First-principles data

Within HSE06-D3//r²SCAN+rVV10, AlMe2(OiPr) adsorbed on amorphous SiO2 with 4.1 OH per nm² (coverage 0.69 per nm², reacted: split into AlC4H10O (on O) and CH3 (on Si), 1 Al-C bond opened) (remark: the same calculation in r2SCAN+rVV10 missed its lab check; one small patch, and a learned potential made the glass; counts from the monomer, though the vapour can be largely dimers; the surface is metastable, as it has a lower form; other products may be lower) is found to have an E_ads for reactive adsorption from the gas phase (negative if exothermic) of -2.35 eV.

Within PBE0-D3(BJ) on r²SCAN+rVV10 geometries, the reaction Si-CH3 + H2S → Si-SH + CH4 of one molecule with one Si-CH3 bond in hydrogenated amorphous silicon carbon nitride (SiCN:H) with 39 at.% H (model composition Si36N22C28H54) (at one 1.87 Å Si–C linkage selected for a low-energy saddle point, target Si bonded to 1 N and 3 C, leaving C to 3 H and 1 Si, with Si–C–X angles of 111°, 111° and 112°) (remark: not checked against measurements; the glass is a bond-switching model) is found to have a relative energy ΔE of the reactant complex (free gas + empty glass = 0) of -0.35 eV.

An H atom (neighbours In at 2.01 Å (which has 5 O), In at 2.18 Å (5 O); nearest O at 1.86 and 2.15 Å) with the most spin in its sphere at interstitial H (charge 0; as H on metal; nearest metals In at 2.0 Å, In at 2.2 Å, Ga at 2.3 Å, In at 2.5 Å and In at 3.3 Å) in amorphous In-Ga-Zn oxide (In:Ga:Zn = 4:2:3) was studied in LAK on r²SCAN geometries (remark: a learned potential made the glass; this form is never the stable one in HSE06), where its s-like net spin within the atom's PAW radius equals 0.244 electrons.

vacancy-compensated Ga-doped Hf0.5Zr0.5O2 (monoclinic, P21/c) with 18.8% Ga on cation sites and 4.69% vacancies on O sites (zero stress, one Hf13Zr13Ga6O61 special quasirandom structure (SQS)) was studied in DFT (PBEsol) (remark: not checked against measurements; the cell is held, and may deform if free), where its ε∞ (mean) equals 4.90.

Within transition-state theory with Eckart tunneling on ωB97M-V//ωB97X-D3(BJ), the gas-phase silylation IrCl3 + Si2H6 → Ir(SiH3)Cl2 + SiH3Cl (remark: not checked against measurements; overstated, as the saddle lies below the reactants; strong spin-orbit coupling is left out) is found to have a decadic logarithm of the fraction of reactive collisions in the infinite-pressure limit at 100 °C of 0.0, a decadic logarithm of the fraction of reactive collisions in the infinite-pressure limit at 200 °C of -0.5, a decadic logarithm of the fraction of reactive collisions in the infinite-pressure limit at 300 °C of -1.2 and a decadic logarithm of the fraction of reactive collisions in the infinite-pressure limit at 400 °C of -1.8.

Within optB88-vdW//rev-vdW-DF2, SiSiSi* on Mo(110) (remark: the same calculation in rev-vdW-DF2 missed its lab check) is found to have a formation energy relative to SiH4(g) and H2(g) of -2.96 eV.

Within optB88-vdW//r²SCAN+rVV10, the reaction [C8H20NSi]* + Hf(NMe2)4 → NMe2* + [C8H20NSi]Hf(NMe2)3* (Hf(NMe2)4 = tetrakis(dimethylamido)hafnium) at a full inhibitor layer of butyl(dimethylamino)dimethylsilane (bound by SiMe2(nBu)(NMe2) → SiC8H20N* + ½ H2; 2.0 per nm²), less one molecule per cell, on bare W(110) (1.48 nm² cell) (remark: not checked against measurements; an unconfirmed saddle) is found to have a ΔETS (vs. separated reactants) of 1.22 eV and a barrier height measured from the adsorbed state of 2.26 eV.

Within r²SCAN+rVV10, the band of the O-H stretch of hydrogen-bonded OH bonded to two Al (one mode per cell) at the reacting site after the step O-H* + SiCl4 → O-SiCl3* + HCl on hydroxylated α-Al2O3(0001), with 15.3 bridging OH per nm² (1.4 nm² cell) (remark: such values missed their lab check in r2SCAN+rVV10; the product may have lower forms) is found to have a band position (harmonic approximation) of 3771 cm^-1 and a harmonic wavenumber after deuteration (H → D) of 2746 cm^-1.

Within ωB97M-V/SMD//B3LYP-D4, the first transition state in the aqueous cleavage of the Ge-H bond of Ge(GeH3)2F-H (a cluster model of germanium) by OH⁻ (3 further explicit waters, etchant at 1 mol/L, associative path; at this point: Ge-O forms and 2 H transfers) is found to have a Ge-H WBO (bond to leaving group) of 0.94, an intrinsic atomic orbital partial charge on the central germanium atom of 0.61 e, an IAO partial charge of the leaving hydrogen atom of -0.09 e and a Ge-O Wiberg bond order (forming bond) of 0.15.

Within PBE0-D3(BJ)//ωB97X-D3(BJ), the gas-phase electron–Zn(SiCl3)Cl collision process yielding the Zn(SiCl3)⁺ fragment ion, a neutral Cl atom and 2 free electrons (remark: not checked against measurements) is found to have a 0 K thermochemical limit for the reaction of 11.68 eV.

Pt at a substitutional site in diamond-cubic Ge in #227 (M_tot = 1 μ_B at q = -1, M_tot = 0 μ_B at q = -2) was studied in r2SCAN meta-GGA (remark: the spin is unsure; one charge would lose its carrier to a band), where its mass-weighted atomic displacement between the relaxed -1 and -2 charge states equals 1.99 amu^½ Å and its maximum displacement of any atom between the q = -1 and q = -2 geometries equals 0.07 Å.

An O atom (neighbours Ga at 1.86 Å (which has 4 O), Zn at 2.01 Å (3 O), Zn at 2.05 Å (4 O), Zn at 2.15 Å (4 O); 2.57 Å from the defect) at an O vacancy holding one H (charge -1; as H on metal; the missing O was bonded to 1 Ga and 3 Zn; nearest metals Zn at 1.5 Å, Zn at 1.6 Å, Zn at 1.8 Å, Zn at 2.0 Å and Zn at 3.3 Å) in gallium zinc oxide (amorphous, 1 Ga per 2 Zn) was studied in LAK on r²SCAN geometries (remark: such values missed their lab check; a learned potential made the glass; metals trap two of the electrons, and in HSE06 such forms are almost never as stable as charge +1), where its C_Q (e²qQ/h) of ¹⁷O equals -2.40 MHz and its electric field gradient asymmetry parameter equals 0.18.

Mo-substitutional Ti in freestanding ML 2H-MoTe2 was studied in dielectric-dependent range-separated hybrid r²SCAN (remark: such values missed their lab check), where its (−/2−) charge transition level above the VBM equals 1.51 eV, its (−/2−) charge transition level below the CBM equals 0.39 eV and its ε(-1/-2) vs. vacuum equals -3.88 eV.

Within harmonic transition-state theory on RPBE//rev-vdW-DF2, the reaction RhCp(CO)2* → RhCp(CO)* + CO* on Rh(111) precovered with 1.3 (Cp) per nm² (supercell area of 1.57 nm²) (remark: it may split as it lands; may be too fast, as any rise to the separated fragments isn't counted) is found to have a log10(kf/s⁻¹) at 200 °C of 12.0, a log10(kf/s⁻¹) at 300 °C of 12.2 and a log10(kf/s⁻¹) at 400 °C of 12.3.

Within r2SCAN meta-GGA, an O atom (neighbours Ga at 1.83 Å (which has 4 O), Zn at 1.86 Å (4 O), In at 2.17 Å (6 O); 2.95 Å from the defect) at an O vacancy (charge 0; the missing O was bonded to 2 In and 1 Zn; nearest metals In at 1.6 Å, In at 2.3 Å, Ga at 2.8 Å, Zn at 2.9 Å and Ga at 3.4 Å) in In-Ga-Zn oxide (amorphous, 3:2:1 metal atomic ratio) (remark: not checked against measurements; a learned potential made the glass; with the core hole its sign may differ) is found to have an O 1s binding energy shift without final-state effects, relative to the O average in the defect-free film of -0.14 eV and an O 1s BE shift (initial state only, same atom, defective minus pristine) of 0.59 eV.

Within r²SCAN+rVV10, the polar o-phase of HfO2 (Pca2₁) ((101) epitaxial film, in-plane biaxial strain +1%) is found to have a V/N_cation of 33.48 Å³, an average polar anion displacement relative to the fluorite structure of 0.279 Å and a mean biaxial stress (tension positive) of 3.9 GPa.

Within r²SCAN+rVV10, hydroxylated monoclinic ZrO2(-111), with 4.5 bridging OH per nm² (1.33 nm² cell) is found to have a highest occupied level of the slab relative to vacuum of -6.52 eV and an E_CBM − E_vac of the slab of -2.09 eV.

Within ωB97X-D3(BJ), the gas-phase conversion of TaI5 to Ta(SiHCl2)I4 via silylation by SiH2Cl2 with release of HI is found to have a length of the new hydrogen–iodine bond in the second reaction product of 1.61 Å and a Mayer bond order of the new H-I bond in the second product of 0.99.

The N self-interstitial in wurtzite GaN in #186 (charge +2, spin 1/2, about C1 symmetry, nucleus: N with 4 Ga at 1.88 to 1.96 Å, 3.69 Å from the atom with the most spin) was studied in HSE06 hybrid DFT, where its ¹⁴N principal hyperfine coupling constant (smallest in magnitude) equals 3.88 MHz, its ¹⁴N A-tensor eigenvalue of intermediate magnitude equals 3.89 MHz, its ¹⁴N HFC tensor principal value of greatest magnitude equals 8.11 MHz and its core spin-polarisation contribution to the ¹⁴N Fermi contact term equals -1.26 MHz.

A Hf atom (bonded to 6 O at 2.01 to 2.20 Å; 5.0 Å into the amorphous HfO2 from the SiO2/HfO2 interface nearest the channel's upper face) in a stack of HfO2/SiO2 on Si(110) was studied in HSE06 ΔSCF (remark: atoms' shifts narrowly missed their lab check; one small model of the interface; a final state kept from drawing electrons into an empty level; the frozen core made Hf's shifts 21% too large in test molecules), where its ΔBE(Hf 4f) vs. the amorphous HfO2 interior mean equals 0.19 eV.

Mo/N-terminated β-Mo2N(001) with adsorbed Mo(H2O)N was studied in optB88-vdW//rev-vdW-DF2 (remark: the same calculation in rev-vdW-DF2 missed its lab check), where its formation energy w.r.t. Mo(s) + NH3(g) + H2O(g) + H2(g) equals 0.07 eV.

HCl adsorbate on bixbyite In2O3(111) bearing 3.4 bridging F per nm² from fluorination (0.56 intact molecules per nm²) was studied in RPA@PBEsol//r²SCAN+rVV10 (remark: not checked against measurements; at best metastable, as a reacted form is lower in r2SCAN+rVV10), where its adsorption energy, defined as E(adsorbate/surface) − E(surface) − E(free adsorbate) equals -0.12 eV.

A Ga atom (bonded to 4 O; 3.23 Å from the defect) at an O vacancy holding one H (charge +1; as H on metal; the missing O was bonded to 2 In and 1 Ga; nearest metals Ga at 1.9 Å, In at 2.1 Å, In at 2.5 Å, Ga at 3.3 Å and In at 3.7 Å) in amorphous InGaZnO4 of low density (4.75 g/cm³) was studied in r2SCAN meta-GGA (remark: such values missed their lab check; a learned potential made the glass), where its ⁷¹Ga quadrupolar coupling constant C_Q equals -15.9 MHz and its electric field gradient asymmetry parameter equals 0.41.

Within DD-PBE0 on HSE06 geometries, interstitial O in hexagonal La2O3 in P-3m1 (charge +1, spin 1/2, about Ci symmetry, nucleus: O with 1 O at 1.32 Å and 3 La at 2.55 to 2.60 Å, part of the defect and with the most spin, mean of 2 alike) (remark: this charge is never the stable one) is found to have a ¹⁷O A_iso of -35.3 MHz, a ¹⁷O dipolar hyperfine coupling T (A∥ = a_iso + 2T) of -76.7 MHz and a local spin population from Voronoi analysis of 0.426 electrons.

the electron-induced heterolytic cleavage WBr4 → WBr3⁺ + Br⁻ in the gas phase was studied in r²SCAN-D4//ωB97X-D3(BJ) (remark: not checked against measurements; a ground state's spin is unsure), where its 0 K thermochemical limit for the reaction equals 7.96 eV.

Within optB88-vdW//rev-vdW-DF2, the reaction SiI2OH* → SiIOH* + I* on Si-terminated tetragonal WSi2(112) (remark: the same calculation in rev-vdW-DF2 missed its lab check; the saddle has no imaginary mode on a rigid slab) is found to have an ETS − EIS, with the adsorbed reactant as initial state of 0.01 eV.

Within r²SCAN-D4//ωB97X-D3(BJ), the precomplex for the vapor-phase conversion of Al(CH3)3 and Si(OOH)(OSiH3)3 into Al(OOSi(OSiH3)3)(CH3)2 and CH4 (singlet; second reactant: a molecular model of a hydroperoxide; surface modeled: silica) (remark: not checked against measurements) is found to have a ΔH(298 K) relative to separated reactants of -79.7 kJ/mol.

Within rev-vdW-DF2, the formation of gas-phase Al2Br6 from crystalline Al2Br6 (molecular solid crystallizing in P21/c, primitive cell containing 2 formula units) (remark: this method missed its lab check on differences between like compounds) is found to have a ΔZPE of sublimation of -1.4 kJ/mol.

the gas-phase dissociative electron attachment e⁻ + W(NtBu)2(NMe2)2 → W(NtBu)(NMe2)2⁻ + NtBu was studied in r²SCAN-D4//ωB97X-D3(BJ) (remark: not checked against measurements), where its 0 K thermochemical limit for the reaction equals 5.16 eV.

Within r²SCAN+rVV10//rev-vdW-DF2, the reaction Ir(acac)3(g) + 9 NH3(g) → Ir(s) + 9 HCN(g) + 6 CO(g) + 39/2 H2(g) (acac: acetylacetonate) (remark: this method missed its lab check, putting depositions too far uphill) is found to have an E_elec(products) − E_elec(reactants) of 31.37 eV, a reaction free energy ΔG(T = 200 °C, pi = 1 bar for each gas) of 10.26 eV, a reaction free energy ΔG(T = 300 °C, pi = 1 bar for each gas) of 6.88 eV and a reaction free energy ΔG(T = 400 °C, pi = 1 bar for each gas) of 3.46 eV.

Ru(dmbd)(CO)3 adsorbed on Al-terminated RuAl(100) (dmbd: 2,3-dimethylbutadiene) was studied in r²SCAN+rVV10//rev-vdW-DF2 (remark: the same calculation in rev-vdW-DF2 missed its lab check), where its energy of adsorption (negative = exothermic) equals -1.24 eV and its formation energy w.r.t. Ru(s) + CH4(g) + H2O(g) + H2(g) equals 11.41 eV.

The etch step (*NH)2(*O)Si(OH) + HF(g) + H2O(g) → (*NH)(*O)SiF(OH) + *NH2 + H2O(g) (HF breaking the Si-N back bond, with H2O as the proton's relay) on a-Si2N2O slab carrying 1.7 NH2, 3.4 OH and 3.4 NH per nm² of surface (attack on the 1.73 Å bond of the Si with pre-reaction bonds to O (1.62, 1.66 Å) and N (1.70, 1.73 Å), in a cell of 1.18 nm²) was studied in r²SCAN+rVV10 (remark: its edge-sharing tetrahedra may be unusually reactive; one patch of a glass that a learned potential made; one site of one small amorphous model; the surface is metastable, as it has a lower form), where its equilibrium length of the product's new Si-F bond equals 1.59 Å and its equilibrium length of the product's new N-H bond equals 1.01 Å.